Crystal & Space group & Case & Theory & Result \\
\hline
ordered In$_{0.875}$Al$_{0.125}$As & No. 25 & +3% biaxial strain in the (001) plane & r²SCAN & first-shell As bond distance (max.) 2.685 Å; lattice strain Δd/d$_0$ of the (001) planes -3.323 % \\
ordered In$_{0.25}$Ga$_{0.75}$As$_{0.75}$Sb$_{0.25}$ & No. 8 & +3% uniaxial strain along [001] & r²SCAN & first-shell As bond distance (max.) 2.634 Å; mean transverse strain ε$_{trans}$ -0.665 % \\
RuAs$_4$ & No. 14 & -2% biaxial strain in the (100) plane & PBE & first-shell As bond distance (max.) 2.595 Å; lattice strain Δd/d$_0$ of the (100) planes 1.770 % \\
Ba4MgZnAs4 & I222 & -1.5% biaxial strain in the (001) plane & PBE & first-shell As bond distance (max.) 2.676 Å; lattice strain Δd/d$_0$ of the (001) planes 1.001 % \\
Pb$_2$AsTaO$_6$ & No. 38 & - & PBEsol & first-shell As bond distance (max.) 1.794 Å \\
Ba$_3$B$_2$As$_4$ & No. 19 & -1% biaxial strain in the (010) plane & PBEsol & first-shell As bond distance (max.) 1.875 Å; lattice strain Δd/d$_0$ of the (010) planes 0.752 % \\
InGaPAs & Pmn21 & - & PBE & first-shell As bond distance (max.) 2.672 Å \\
Ga5As4Sb & Imm2 & - & PBEsol & first-shell As bond distance (max.) 2.473 Å \\
PtCuAsS$_2$ & No. 36 & +1.2% uniaxial strain along [010] & r²SCAN & first-shell As bond distance (max.) 2.461 Å; mean transverse strain ε$_{trans}$ -0.377 % \\
Ga$_2$AlAs$_3$ & No. 44 & - & PBEsol & first-shell As bond distance (max.) 2.466 Å \\
NiAsSe$_3$ & No. 12 & -3.6% biaxial strain in the (001) plane & rev-vdW-DF2 & first-shell As bond distance (max.) 2.588 Å; lattice strain Δd/d$_0$ of the (001) planes 6.074 % \\
In$_2$GaPAs$_2$ & No. 44 & +0.5% biaxial strain in the (100) plane & PBE & first-shell As bond distance (max.) 2.655 Å; lattice strain Δd/d$_0$ of the (100) planes -0.292 % \\
In3N2As & Imm2 & +2% biaxial strain in the (001) plane & PBEsol & first-shell As bond distance (max.) 2.624 Å; lattice strain Δd/d$_0$ of the (001) planes -2.708 % \\
CdSb-type zinc monoarsenide & - & -1.2% uniaxial strain along [010] & PBE & first-shell As bond distance (max.) 2.717 Å; mean transverse strain ε$_{trans}$ 0.334 % \\
Ga$_3$Al$_4$PAs$_6$ & No. 8 & +2% biaxial strain in the (100) plane & PBE & first-shell As bond distance (max.) 2.522 Å; lattice strain Δd/d$_0$ of the (100) planes -0.941 % \\
Sn6As3I2Cl & C2/m & at 0.5 GPa & PBE & first-shell As bond distance (max.) 2.957 Å; ΔV/V -1.338 % \\